Calculated properties

r²SCAN+U run on Mg4NiO5 (C2/m) finished: vibrational free energy (50 K) = 72 meV/atom, vibrational free energy (100 K) = 72 meV/atom, vibrational free energy (200 K) = 67 meV/atom, vibrational free energy (298 K) = 55 meV/atom, vibrational free energy (600 K) = -15 meV/atom, vibrational free energy (1000 K) = -163 meV/atom
r²SCAN+U+rVV10 run on MoN2F5 (Immm, #71) finished: vibrational free energy (50 K) = 62 meV/atom, vibrational free energy (100 K) = 57 meV/atom, vibrational free energy (200 K) = 38 meV/atom, vibrational free energy (298 K) = 10 meV/atom, vibrational free energy (600 K) = -115 meV/atom, vibrational free energy (1000 K) = -334 meV/atom
DFT (r2SCAN) run on Zr2Pt2AlSb (I-42d, #122) finished: vibrational free energy (50 K) = 31 meV/atom, vibrational free energy (100 K) = 28 meV/atom, vibrational free energy (200 K) = 10 meV/atom, vibrational free energy (298 K) = -20 meV/atom, vibrational free energy (600 K) = -152 meV/atom, vibrational free energy (1000 K) = -386 meV/atom
DFT (r2SCAN) run on B1 sodium fluoride finished: vibrational free energy (50 K) = 43 meV/atom, vibrational free energy (100 K) = 42 meV/atom, vibrational free energy (200 K) = 30 meV/atom, vibrational free energy (298 K) = 9 meV/atom, vibrational free energy (600 K) = -96 meV/atom, vibrational free energy (1000 K) = -294 meV/atom